Calculated properties

| crystal | symmetry | system | theory | lowest optical phonon at Γ (negative if imaginary) by HSE06 [cm⁻¹] | highest phonon at Γ without the LO shift by HSE06 [cm⁻¹] | lowest phonon among the waves that double the cell (negative if imaginary) by HSE06 [cm⁻¹] | most imaginary phonon (negative, or 0 if there is none) by HSE06 [cm⁻¹] | top of the phonon spectrum by HSE06 [cm⁻¹] | mean phonon frequency by HSE06 [cm⁻¹] |
|---|---|---|---|---|---|---|---|---|---|
| Li8MgNp2O12 | P-1 | element: Np | harmonic phonons in HSE06 (as a correction to r2SCAN's) | 86 | 825 | 51 | 0 | 868 | 355 |